Calculated properties

crystal  case  functional  remark  result
bare a-InGaZnO₄ surface  I atom (bonded to Si, and to In of the surface) of intact adsorbed SiH2I2, areal coverage of 0.86 per square nanometer  r2SCAN on r2SCAN+rVV10 geometries  one small patch, and a learned potential made the glass; at best metastable, as a reacted form is lower  ground-state Bader charge of I -0.46 e; q_Bader(I) with the core hole (hole charge included) 0.11 e; core-hole-induced increase in the adsorbate's Bader electron count (overestimates CT) 0.28
alpha-quartz silica  N_{O}–N_{O} pair, charge +1, spin 1/2, about C1 symmetry, nucleus: Si with 3 O at 1.59 to 1.62 Å and 1 N at 1.87 Å, 1.87 Å from the atom with the most spin  r2SCAN on HSE06 geometries  -  net unpaired spin inside the atomic Voronoi polyhedron 0.006 electrons